First-principles data

r2SCAN predicts that Y₁₂Ni₆Cd in Im-3, no. 204 has a theoretical density of 5.54 g cm⁻³, an energy relative to competing phases of 1 meV atom⁻¹, a cohesive energy (E_coh) of 4.42 eV per atom and a Fermi-level density of states of 1.02 per eV per atom. Measurements on AgInS2 (laforetite, I-42d) find a density of 4.92 g/cm³. r²SCAN+rVV10 predicts that CuAu-type silver indium disulfide has a theoretical density of 4.92 g cm⁻³ and a cohesive energy (E_coh) of 3.54 eV per atom. HSE06 gives ordered In₀.₇₅Ga₀.₂₅P in I-42m, no. 121 (temperature: 300) a HSE06 lattice thermal conductivity κ_lat in the c direction at 300 K from the phonon Boltzmann equation of 45.39 W/(m·K). r2SCAN predicts that CaTi3Bi4 in Fmmm has an imaginary part of the interband dielectric function averaged over 800–2500 nm of 26.9, a ⟨σ_abs⟩/V over the 700–1350 nm band for a small sphere in H₂O of 3.6 μm² per μm³ and a ⟨σ_abs⟩/V over the 400–700 nm band for a small sphere in H₂O of 14.2 μm² per μm³. r2SCAN predicts that HfVAs in Pnma, no. 62 has a G of 98 GPa and a Young's modulus of 238 GPa. HSE06 predicts that LaMoO₄ in C2/c, no. 15 has a computed bandgap of 1.41 eV. r²SCAN+rVV10 gives ordered Mg₀.₂Zn₀.₈Te in I-4m2, no. 119 a net magnetization of 0.00 μB per atom. HSE06 gives CdAlSbS in Pca2₁, no. 29 a computed bandgap of 1.86 eV. In experiments on SrPd2Ge2 (I4/mmm), the superconducting temperature is 3.12 K (ThCr2Si2 type, polycrystal, onset, magnetic susceptibility). isotropic Eliashberg theory in r²SCAN gives SrPd₂Ge₂ in I4/mmm, no. 139 a r2SCAN-based critical temperature within the isotropic Migdal–Eliashberg formalism of 3.3 K. r²SCAN+rVV10 predicts that Li₅InS₄ in Pmmn, no. 59 has a formation enthalpy of -1.32 eV per atom. a learned potential, harmonic, on a structure that the potential relaxed and DFT didn't gives SrCo₂In₉ in P6/mmm, no. 191 (element: Sr) a lowest Γ-point optical phonon frequency from a machine-learned potential (negative if imaginary) of 31 1/cm, a ML-potential frequency of the top Gamma-point phonon excluding the LO shift of 273 1/cm, a minimum phonon frequency over cell-doubling q-points with a machine-learned interatomic potential (negative values denote imaginary frequencies) of 23 1/cm, a frequency of the most unstable phonon mode with a machine-learned interatomic potential (negative, or 0 if all modes are stable) of 0 1/cm, a MLIP maximum phonon frequency of 277 1/cm and a ⟨ω_ph⟩ (ML potential) of 117 1/cm. phonons at Γ and the response to a field (r²SCAN+rVV10) gives CaIr₂P₂ in P3₂21, no. 154 an ε_s (AMSET input) of 43.9 and an effective polar phonon frequency in energy units of 28 meV. r²SCAN+rVV10 gives thiospinel ZnCo₂S₄ a volume per atom of 15.6 Å3/atom. Experiment gives PbCO3 (Pnma) a formation enthalpy of -700 kJ/mol (cerussite, 298 K). HSE06+D3 gives aragonite-type lead(II) carbonate a formation enthalpy of -1.42 eV per atom. HSE06 gives Rb₂AuI₄ in Cmmm, no. 65 a computed smallest valence-to-conduction band separation at the same k-point of 0.75 eV. r2SCAN gives B2 ScCu in Pm-3m, no. 221 a bulk modulus B of 96 GPa. r2SCAN predicts that Ti₂VC₃ in Immm, no. 71 has a theoretical density of 5.20 g cm⁻³, an energy relative to competing phases of 24 meV atom⁻¹ and a Fermi-level density of states of 0.34 per eV per atom. Experiment gives Rb2MoO4 (C2/m) a density of 3.85 g/cm³. r²SCANh gives dirubidium molybdate (Rb₂MoO₄) in C2/m, no. 12 a computed smallest valence-to-conduction band separation at the same k-point of 5.96 eV, a computed E_gap with SO coupling of 5.82 eV, a theoretical density of 3.89 g cm⁻³ and an energy relative to competing phases of -158 meV atom⁻¹. r2SCAN gives the L21 Co₂ZrAl(331) surface a work function φ of 3.72 eV. r2SCAN predicts that LiNb2O5 in P1 has a bulk modulus B of 128 GPa. r²SCANh gives Rb₂Ta₄O₁₁ in R-3c, no. 167 a static dielectric constant of 45.4. an independent-particle absorption spectrum (r²SCAN, shifted to HSE06's gap) predicts that alpha-lithium boronitride (gap: HSE06, wavelength: 589, thickness: 500) has a computed energy of the absorption threshold above the fundamental gap of 0.57 eV, a real part of the complex refractive index at 589 nm of 1.96 and a birefringence (λ = 589 nm) of 0.119. derived from AMSET without the carriers' screening of phonons (r²SCAN's bands fitted to HSE06's, with spin-orbit coupling), and from the phonons' Boltzmann equation (r²SCAN+rVV10) predicts that CdBe₂Se₃ in Fdd2, no. 43 has a peak n-type ZT at 900 K with the lattice thermal conductivity scaled from 300 K of 0.375. TASK predicts that zinc orthosilicate (Zn₂SiO₄) in I-42d, no. 122 has a computed energy difference ΔE_g between the smallest direct and fundamental band gaps in TASK of 0.11 eV. HSE06 predicts that Cs2SbBr5 in Pnma has a computed smallest valence-to-conduction band separation at the same k-point of 2.90 eV. r²SCAN+rVV10 predicts that Ag₃Ta₇O₁₉ in P6₃/m, no. 176 has a theoretical density of 9.05 g cm⁻³, an energy relative to competing phases of 32 meV atom⁻¹ and a cohesive energy (E_coh) of 6.87 eV per atom. rev-vdW-DF2 predicts that RbAu₃Se₂ in P-3m1, no. 164 has a computed smallest valence-to-conduction band separation at the same k-point of 1.79 eV. phonons at Γ and the response to a field (r²SCAN) gives stannite-type CuZn₂GaS₄ an ε_s (AMSET input) of 9.0 and an effective polar phonon frequency in energy units of 40 meV. PBEsol predicts that the Sc₂Rh₃Ge₅(021) surface in C2/c, no. 15 has an E_surf of 1.23 J/m^2. r2SCAN gives GdCo₃Ga₂ in P6/mmm, no. 191 a formation enthalpy of -0.29 eV per atom. r²SCAN with the gap of HSE06, with independent particles predicts that Al₂GeTe in I-42d, no. 122 has a maximum principal long-wavelength index of refraction of 3.13 and a Wemple–DiDomenico oscillator energy of 4.1 eV. r²SCAN+rVV10 predicts that Ba₂ZnSe₃ in Pnma, no. 62 has a net magnetization of 0.00 μB per atom.